Simulation summary

Q: What does r2SCAN + Landauer transport give for the Σ33 (441)[1-10] symmetric tilt grain boundary in fcc Au (remark: this method missed its lab check)?
A: The AR is 0.186 fΩ m², the average electron reflection coefficient is 14.2 % and the Landauer conductance per unit area is 0.7675 ×10¹⁵ S/m².

Task: estimate the r2SCAN + Landauer transport result for the C54 TiSi2(001) / CsCl-type RhAl(110) junction (bottom-to-top sequence, commensurate at 5:8 surface unit cells, largest strain 1%, close-packed rows of consecutive crystals misoriented by 23°, indexed with a < b < c) (remark: this method missed its lab check on sharp joins of pure metals; an idealized interface).
Answer: AR 4.76 fΩ m², average interface reflection coefficient for electrons coming from the TiSi2 below 72.5 %, averaged electron reflection probability from the overlying RhAl side 65.1 % and Landauer conductance per unit area 0.1447 ×10¹⁵ S/m²